Simulation summary

crystal & case & method & remark & Fermi level position above the In0.5Ga0.5As VBM where the stable charge state changes between +2 and +1 [eV] \\
\hline
a regular As-As bond with added H and F near the interface of Al2O3 on As-terminated In0.5Ga0.5As(001) & 1.2 Å into the In0.5Ga0.5As from interface 1, the upper As-terminated (001) face of In0.5Ga0.5As against Al2O3 & r2SCAN meta-GGA & one site in one model; one charge is only metastable; the defect moves or rebonds away from this site; includes a wider rearrangement of the stack; the same calculation in HSE06 missed its lab check & 0.49 \\